Simulation summary

ωB97M-V/SMD//B3LYP-D4 gives the first saddle point for HF2⁻-driven Sn-O bond cleavage in Sn(OH)3-OSn(OH)3, a cluster model for SnO2, with the NH4⁺ cation, in aqueous solution (3 further explicit waters, etchant at 1 mol/L, its parts already together, a path on which the metal first binds the new group; at this point: Sn-F forms and H transfer) a Wiberg bond index (WBI) for the incipient Sn–F bond of 0.14.